First-principles data

Crystal; Symmetry; Functional; Remark; Maximum zone-center phonon frequency (no LO-TO splitting) [cm-1]
rhombohedral CsYO2; R-3m; GGA-PBEsol; without LO-TO splitting; 459
orthorhombic HfZr3; Pmm2; SOGGA; without LO-TO splitting; 188